Simulation summary

PBEsol run on GaHfTe (No. 129) finished: D_calc = 10.04 g cm⁻³, energy relative to competing phases = 44 meV/atom, N(EF) = 0.45 per eV per atom
r2SCAN run on Sc₃PtCuAgSn₂Sb (No. 156) finished: D_calc = 7.45 g cm⁻³, cohesive energy of the solid = 4.52 eV/atom
r2SCAN+rVV10 run on wurtzite CdSe (P63mc), interstitial Cu finished: ΔV on adding one Cu atom = 16.3 Å³, total magnetic moment of the cell with one extra Cu atom relative to the pristine cell = 0.00 Bohr magnetons
HSE06 run on SrCe₂O₄ (No. 227) finished: calculated energy gap = 2.47 eV